First-principles data

Calculations on VPt (P4/mmm) with r2SCAN meta-GGA yield a D$_{calc}$ of 14.38 g/cc, an E$_{hull}$ (compound itself excluded from the hull) of 41 meV/atom, an E$_{coh}$ per atom of 5.81 eV atom⁻¹ and a Fermi-level density of states of 0.64 per eV per atom. Calculations on Cu2AuSbSe4 (I-42m) with r2SCAN+rVV10 yield a D$_{calc}$ of 6.69 g/cc, an E$_{hull}$ (compound itself excluded from the hull) of 76 meV/atom, an E$_{coh}$ per atom of 3.31 eV atom⁻¹ and a Fermi-level density of states of 0.17 per eV per atom. With r2SCAN meta-GGA, we obtain for Ta$_{8}$Na$_{3}$N$_{12}$ (C2/m, #12) a D$_{calc}$ of 10.62 g/cc, an E$_{hull}$ (compound itself excluded from the hull) of 58 meV/atom, an E$_{coh}$ per atom of 6.57 eV atom⁻¹ and a Fermi-level density of states of 0.16 per eV per atom. With r2SCANh, we obtain for WV$_{7}$Ta$_{7}$PoO$_{40}$ (Cm, #8) a D$_{calc}$ of 4.85 g/cc. With r2SCAN+rVV10, we obtain for GaZr$_{2}$N (P6$_{3}$/mmc, #194) a D$_{calc}$ of 6.91 g/cc, an E$_{coh}$ per atom of 6.26 eV atom⁻¹ and a Fermi-level density of states of 0.304 per eV per atom. With r2SCAN meta-GGA, we obtain for Cr$_{5}$B$_{4}$ (P4$_{2}$/mmc, #131) a D$_{calc}$ of 6.41 g/cc, an E$_{hull}$ (compound itself excluded from the hull) of 46 meV/atom, an E$_{coh}$ per atom of 5.02 eV atom⁻¹ and a Fermi-level density of states of 0.50 per eV per atom. With r2SCAN+rVV10, we obtain for Bi$_{2}$Ba$_{9}$S$_{6}$ (P-31m, #162) a D$_{calc}$ of 4.70 g/cc, an E$_{hull}$ (compound itself excluded from the hull) of 94 meV/atom and an E$_{coh}$ per atom of 4.54 eV atom⁻¹. Calculations on W$_{3}$NaCN$_{3}$ (P-3m1, #164) with r2SCAN meta-GGA yield a D$_{calc}$ of 12.40 g/cc, an E$_{hull}$ (compound itself excluded from the hull) of -50 meV/atom, an E$_{coh}$ per atom of 6.39 eV atom⁻¹ and a Fermi-level density of states of 0.07 per eV per atom.